| Crystal | Symmetry | System | Functional | Remark | Result |
|---|---|---|---|---|---|
| Hf2Zr2Ni3As8 | P-4m2 | - | mBEEF | - | DOS near EF (about ±0.4 eV) 0.391 states/eV per atom |
| Ba₄NiO₈Sb | Cmmm | Baᵢ (q = 0) center, 28-atom cell, μi = μi(pure element) | HSE | doubtful: it includes the strain energy of another functional's geometry | defect formation energy 0.16 eV |
| MgNi5Te6 | P-31m | - | r²SCAN | - | K0 88 GPa |
| Al₅NiPt₃ | P3m1 | (112̄0)-oriented surface, 8.3 Å slab | r²SCAN | - | specific surface energy 1.48 J m⁻² |
| PtSe₄Te | P1̄ | 2D sheet, 1-layer-thick film | TM | doubtful: it includes the strain energy of another functional's geometry | ΔHf -0.06 eV per atom |
| C₈CrMo₁₁N₁₂Ta₈ | P3m1 | - | GGA-PBEsol | - | DOS near EF (about ±0.4 eV) 0.246 states/eV per atom |
| NiPdSn₄ | P2₁/c | (0 1 0)-oriented surface, 7.0 Å slab | r²SCAN | - | mean nearest-neighbour (NN) spacing 2.535 Å; height difference between the highest and lowest nuclei in the film 5.473 Å; minimum nearest-neighbour distance 2.436 Å |
| FeHf₃Rh₂ | P4/mmm | (1 0 1)-oriented surface, 11.9 Å slab | PET-OMat-S (machine-learned potential) | - | specific surface energy 1.97 J m⁻² |
| AsIn₃Te₄Zn | P1 | Cd_Zn center, on 1 of 4 sublattice sites | GGA-PBEsol | - | calculated largest energy gap near the Fermi level 0.598 eV; calculated gap between the highest occupied and lowest unoccupied levels 0.598 eV |
| Fe₄MnSi₇ | I4/mmm | dopant pair: middle | PBEsol+SOC | doubtful: it includes the strain energy of another functional's geometry | pair interaction energy E_int (negative values indicate attraction) 0.521 eV |
| BaAu2InBi | I-4m2 | - | HSE | - | DOS near EF (about ±0.4 eV) 0.406 states/eV per atom |
| Au₄Ta | I4/mmm | Nb_Ta center, on 1 of 5 sublattice sites | HSE | - | DOS near EF (about ±0.4 eV) 0.368 states/eV per atom |